First-principles data

When the reaction O-SiHCl2* + H2 → O-SiH2Cl* + HCl (co-reactant's ligand exchange; following O-H* + SiHCl3 → O-SiHCl2* + HCl; the grafted Si is bonded to one O of the surface) on α-cristobalite SiO2(101) surface with 4.9 single silanol groups/nm² (simulation box cross-sectional area: 1.63 nm2) is calculated with rev-vdW-DF2//r2SCAN+rVV10 (remark: r2SCAN+rVV10 missed its lab check on barriers), the activation energy Ea measured from the adsorbed state is 2.00 eV, the ΔETS (vs. separated reactants) is 1.95 eV and the reverse barrier from the adsorbed products is 1.10 eV.
When the reaction CH3* + H* → CH4(g) (recombinative desorption) at neighbouring atoms of two dimers in one row (Ge-CH3 and Ge-H) on 2×1-reconstructed Ge(001), otherwise H-terminated (slab model with a 2.56 nm² lateral cell) is calculated with rev-vdW-DF2//r2SCAN+rVV10 (remark: r2SCAN+rVV10 missed its lab check on barriers), the activation energy barrier (Ea) is 2.22 eV and the reverse barrier from the adsorbed products is 1.48 eV.